DFT results

Within HSE06, monoclinic Nb<sub>2</sub>W<sub>2</sub>CN<sub>2</sub> (space group C2) (C2 configuration) (remark: doubtful: it includes the strain energy of another functional's geometry) is found to have an E<sub>form</sub> of -0.48 eV/atom.
orthorhombic Ir<sub>3</sub>NiSi<sub>2</sub> (space group Ibam) was studied in r2SCAN, where its E<sub>form</sub> equals -0.53 eV/atom.
Within PBEsol, Sr2CoIn2O6 (space group C2/m) is found to have an E<sub>form</sub> of -1.61 eV/atom.
Within GAM, orthorhombic ordered Si<sub>0.5</sub>Ge<sub>0.4</sub>Sn<sub>0.1</sub> (space group Imm2) is found to have an E<sub>form</sub> of 0.09 eV/atom.
tetragonal Fe<sub>2</sub>Pt<sub>5</sub>Zn (space group I4/mmm) was studied in MACE-MPA-0 (machine-learned potential), where its E<sub>form</sub> equals -0.30 eV/atom.
Within PET-MAD-S 1.6 (machine-learned potential), monoclinic Mg<sub>2</sub>Zn<sub>5</sub>STe<sub>6</sub> (space group Cm) is found to have an E<sub>form</sub> of -0.77 eV/atom.
Within OFR2, tetragonal Ba<sub>3</sub>LaZn<sub>4</sub> (space group P4/mmm) (remark: doubtful: it includes the strain energy of another functional's geometry) is found to have an E<sub>form</sub> of -0.18 eV/atom.
Within HSE06, trigonal Ta<sub>2</sub>AgTe<sub>4</sub> (space group P3m1) (remark: doubtful: it includes the strain energy of another functional's geometry) is found to have an E<sub>form</sub> of -0.35 eV/atom.
Within MACE-MPA-0 (machine-learned potential), triclinic C<sub>6</sub>H<sub>28</sub>N<sub>6</sub>S<sub>6</sub>Si<sub>2</sub> (space group P-1) is found to have an E<sub>form</sub> of -0.44 eV/atom.
In3Ga2SbAs4 (space group Cm) was studied in PBEsol, where its E<sub>form</sub> equals -0.19 eV/atom.
trigonal SnSc<sub>4</sub>Te<sub>7</sub> (space group P-3m1) was studied in vdW-DF2, where its E<sub>form</sub> equals -1.03 eV/atom.
Within LDA, MgSn2Br6 (space group C2/m) (remark: doubtful: it includes the strain energy of another functional's geometry) is found to have an E<sub>form</sub> of -1.29 eV/atom.